Ti₂CN (P-3m1, No. 164), ordered, space group P-3m1, 33% unlike pairs by TPSS → density of states N(E) averaged over approximately E_F ± 0.4 eV 0.321 states/eV per atom
Si₃Ge₄ (C2/m, No. 12), at p = 4 GPa by GFN1-xTB (tight binding) (remark: doubtful: the gap is so narrow that the bands may be inverted) → hole eff. mass (directional harmonic avg.) 0.177 m_e
C₂₆H₂₀N₂O₄Te₄ (C2/c, No. 15) by rVV10 (remark: without LO-TO splitting) → highest phonon wavenumber at q = 0 (without LO–TO splitting) 3086 1/cm
Co₆VGe₆ (P6/mmm, No. 191) by DFT (r2SCAN) → mass density 8.393 g/cc, mean nearest-neighbour distance 2.434 Å, a 4.990 Å, cell parameter along the c axis 7.709 Å, average V-site bond length (20 nearest neighbors) 3.010 Å
Li₂RbAsCl₆ (R-3, No. 148) by SevenNet-l3i5 (machine-learned potential) (remark: without LO-TO splitting) → highest phonon wavenumber at q = 0 (without LO–TO splitting) 311 1/cm
C6H6N2O4Se (Cc) by rVV10 → polycrystalline shear modulus in the Voigt-Reuss-Hill approximation 7.25 GPa, Hill Young's modulus E_H 19.15 GPa, ν_VRH 0.321
GaNiPdPt (Pmmm, No. 47) by hybrid DFT (HSE06) (remark: doubtful: it includes the strain energy of another functional's geometry) → formation energy -0.6 eV per atom
ordered Hf₁.₅Zr₀.₅C (Pm, No. 6), -1% [010] uniaxial strain by DFT (PBEsol) → calculated E_gap 0.0 eV
LaCoSi2 (Cmcm) by HISS → density of states N(E) averaged over approximately E_F ± 0.2 eV 0.241 states/eV per atom, spin polarization near the Fermi level -26.65 %, max. atomic spin moment m_s 1.676 μ_B
MoP (I41md) by PBEsol+DMFT → largest persistent d-electron local moment in the paramagnet 0.095 μ_B, max. d-shell μ_inst 1.722 μ_B, effective mass enhancement 1.110
NbMo2Se4Te2 (P-6m2), +1.6% uniaxial strain along [11-20], other dimensions held by PBEsol+DMFT → calculated E_gap 0.0 eV
TiSn₂S₂Se₄ (P-3m1, No. 164) by rev-vdW-DF2 → formation energy -0.6 eV per atom
Na2CdBr4 (Cmmm), -2.25% uniaxial strain along [001] by DFT-LDA → total energy per atom referenced to zero strain 1.634 meV/atom, longitudinal stress in uniaxial tension (+) or compression (−) -0.847 GPa
CoNiInSb (Pmn21) by DFT (PBEsol) → formation energy -0.1 eV per atom
C4H5N3S (P-1) by r2SCAN+D3(BJ) → formation energy 0.0 eV per atom
Cu2NbVO6 (R3), -4.5% uniaxial strain along [0001] by DFT (PBEsol) (remark: doubtful) → hole eff. mass (directional harmonic avg.) 2.447 m_e